zirconium nitride (ZrN) in Fm$\bar{3}$m, no. 225 (in compression along [100], other stresses relaxed) was studied in DFT-PBEsol, where its true compressive stress at 12% compression equals 130.7 GPa. An ordered monolayer of the amine C18H39N (R-NH2 → RNH2*, R = octadecyl) on bare tetragonal SrTiO3(001), SrO-ended was studied in BEEF-vdW on rev-vdW-DF2 geometries (remark: not checked against measurements; a small difference, which magnifies errors), where its differential reaction energy per molecule from 3.30 to 4.95 molecules/nm² (negative = favorable) equals -1.5 eV. the decomposition of CH$_{2}$C(CH$_{2}$)NH$_{2}$* into CH$_{2}$C(CH$_{2}$)NH* and H* over Ni/Si-terminated NiSi(010) (lattice constants ordered b < a < c) was studied in harmonic transition-state theory on optB88-vdW//rev-vdW-DF2 (remark: the same calculation in rev-vdW-DF2 missed its lab check on barriers), where its log10 of the forward rate coefficient in s⁻¹ at 200 °C equals 5.2, its log10 of the forward rate coefficient in s⁻¹ at 300 °C equals 6.5, its log10 of the forward rate coefficient in s⁻¹ at 400 °C equals 7.4 and its log10 of the reverse rate coefficient in s⁻¹ per surface site at 300 °C, for unit coverages of the reacting species equals 2.9. Within r2SCAN on HSE06 geometries, S incorporated on the O sublattice (S$_{O}$) in monoclinic zirconia (charge +3, spin 1/2, on the O site with 3 Zr at a mean 2.09 Å, about C1 symmetry, nucleus: O with 3 Zr at 2.11 to 2.27 Å and 1 S at 2.20 Å, 2.2 Å from the atom with the most spin) (remark: this charge is never the stable one; in a test radical the isotropic part was over 25% off the all-electron value) is found to have an isotropic ¹⁷O HFCC of -31.9 MHz and a ¹⁷O anisotropic HFCC A$_{aniso}$ (A∥ = A$_{iso}$ + 2A_aniso) of -21.0 MHz. Rh incorporated on the Al sublattice (Rh$_{Al}$) in alpha-alumina (charge -3, spin 1/2, about C1 symmetry, nucleus: O with 3 Al at 1.78 to 1.88 Å, 2.56 Å from the atom with the most spin) was studied in r2SCAN on HSE06 geometries (remark: this charge is never the stable one; in a test radical the isotropic part was over 25% off the all-electron value), where its isotropic ¹⁷O HFCC equals -19.0 MHz and its ¹⁷O anisotropic HFCC A$_{aniso}$ (A∥ = A$_{iso}$ + 2A_aniso) equals -3.63 MHz. Within rev-vdW-DF2, the band of the Si-O stretch of OH bonded to Si (mixed with the motion of the slab's own bonds; bend of OH bonded to Si; the higher in wavenumber of 2 such; 2 modes per cell) at the reacting site after the step O-H* + SiMe3(NEt2) → O-SiMe2(NEt2)* + CH4 on α-cristobalite SiO$_{2}$(101) slab bearing 4.9 single silanols (≡Si-OH) per square nanometer of surface (1.6 nm² cell) (remark: not checked against measurements; the product may have lower forms) is found to have an IR intensity per cell from the dynamic dipole normal to the surface of 84 km/mol. A Ga atom (neighbours O at 1.80, 1.80, 1.84 and 1.88 Å; nearest metal Ga at 2.92 Å; 2.58 Å from the defect) at interstitial H (charge +1; as a hydroxyl; nearest metals In at 2.5 Å, Ga at 2.6 Å, Zn at 2.6 Å, In at 2.6 Å and In at 2.7 Å) in amorphous indium gallium zinc oxide with an atomic ratio of In:Ga:Zn = 3:1:1 was studied in DFT-r2SCAN (remark: not checked against measurements; a learned potential made the glass; without the cell's charged background, about 0.2 eV higher per unit of positive charge; with the core hole its sign may differ), where its initial-state Ga 1s core-level binding energy shift relative to the Ga average in the defect-free film equals -0.03 eV and its change in the atom's initial-state Ga 1s binding energy on introducing the defect equals 0.23 eV. Sr on La's site next to Y on La's site in hexagonal La2O3 in P-3m1 (charge -1) was studied in DFT-r2SCAN (remark: such values missed their lab check), where its O 1s XPS binding energy shift from the pristine host (initial-state approximation, one atom 1.3 Å away from the defect center) equals -0.37 eV, its O 1s XPS binding energy shift from the pristine host (initial-state approximation, one atom 1.9 Å away from the defect center) equals -0.23 eV, its O 1s XPS binding energy shift from the pristine host (initial-state approximation, one atom 3.0 Å away from the defect center) equals -0.16 eV, its initial-state O 1s BE shift vs. pristine bulk (one atom at 3.1 Å from the defect center, lower-valued of 2 distinct environments there) equals -0.29 eV, its initial-state O 1s core-level binding energy shift relative to the pristine crystal for an atom 3.1 Å from the defect center (higher value of 2 inequivalent site types at that distance) equals -0.17 eV and its O 1s XPS binding energy shift from the pristine host (initial-state approximation, one atom 3.2 Å away from the defect center) equals -0.26 eV. Within DD-PBE0 on HSE06 geometries, In on Hf's site next to Ti on Hf's site in monoclinic HfO2 in P21/c (charge 0, spin 1/2, about C1 symmetry, nucleus: Ti with 7 O at 1.89 to 2.27 Å, part of the defect, 2.05 Å from the atom with the most spin) (remark: not checked against measurements; a lower, rearranged state exists) is found to have a quadrupole coupling constant eQV_zz/h for titanium-47 of 11.6 MHz. Re diffusing by the vacancy mechanism in nickel monoaluminide (NiAl) in Pm$\bar{3}$m, no. 221 (on Ni's site, paired with a vacancy of Ni) was studied in DFT-r2SCAN, where its Bader charge of Re in the lowest-energy configuration equals -3.81 e, its m_Re, lowest-energy state equals 0 μ_B, its ground-state relaxation volume equals 3.1 Å³, its shortest Re-Al distance in the lowest-energy state equals 2.53 Å and its shortest Re-Ni distance in the lowest-energy state equals 2.87 Å. An O atom (bonded to 1 In, 1 Ga and 2 Zn; 1.74 Å from the defect) at an O vacancy (charge 0; the missing O was bonded to 1 Ga and 3 Zn; nearest metals Zn at 1.7 Å, Zn at 1.7 Å, Zn at 1.9 Å, Ga at 2.1 Å and Ga at 3.3 Å) in amorphous indium gallium zinc oxide with an atomic ratio of In:Ga:Zn = 1:3:6 was studied in DFT-r2SCAN (remark: not checked against measurements; a learned potential made the glass; with the core hole its sign may differ), where its initial-state O 1s core-level binding energy shift relative to the O average in the defect-free film equals -0.32 eV and its change in the atom's initial-state O 1s binding energy on introducing the defect equals 0.26 eV. An ordered monolayer of the sulfonic acid C4H10O3S (R-SO3H → RSO3* + ½ H2, R = butyl) on pristine (111) facet of Pt (3.75 molecules per nm², 1 per cell) was studied in BEEF-vdW on rev-vdW-DF2 geometries (remark: not checked against measurements), where its monolayer formation energy per molecule from the uncoated substrate and the vapor (negative values favorable) equals -0.25 eV and its work function Φ of the uncoated substrate equals 5.92 eV. The Mg-B pair (Mg$_{Si}$–B$_{Si}$) in 4H-silicon carbide in P6$_{3}$mc, no. 186 (on the quasi-cubic site of Si and the quasi-cubic site of Si, net spin 2 μB at charge -1 and 1 μB at charge -2) was studied in DD-r2SCAN (remark: the spin is unsure), where its (2-/-) charge transition level above the VBM equals 1.20 eV and its (2-/-) charge transition level below the CBM equals 2.30 eV. Within DFT-r2SCAN, hafnium at the coincidence-lattice interface of molybdenum (110) with the tantalum-terminated (0001) face of WC-type TaN (one solute atom per 1.05 nm², matched at 15:14 surface cells, rotated by 0.4°, TaN strained by 1.4% and -0.7%) (remark: this method missed its lab check; an idealized interface, with no sites tried inside the TaN; the host has moments that may be an artifact) is found to have a Rice-Wang change in work of separation per solute atom, solute on the TaN fracture surface (negative if embrittling) of 0.47 eV and an areal change in work of separation caused by the solute (negative if embrittling), solute on the TaN fracture surface of 0.07 J/m². Within HSE06 on r2SCAN+rVV10 geometries, polar orthorhombic (Pca21) Hf0.5Zr0.5O2 with Ba on 3.12% of the cation sites and Ta on 6.25% of the cation sites (stress-free, one quasi-random Zr15Hf14Ta2BaO64 cell, uniform polarization reversal with oxygen crossing the cation planes, through Pbcm) is found to have a computed electronic band gap (at the transition state) of 4.99 eV. An O atom (bonded to 2 Ga and 2 Zn at 1.89 to 2.32 Å) in amorphous indium gallium zinc oxide with an atomic ratio of In:Ga:Zn = 1:3:2 (defect-free, quenched sample 6) was studied in DFT-r2SCAN (remark: such values missed their lab check; a learned potential made the glass), where its nuclear quadrupole coupling constant C_Q of ¹⁷O equals 3.21 MHz and its electric field gradient asymmetry parameter equals 0.22.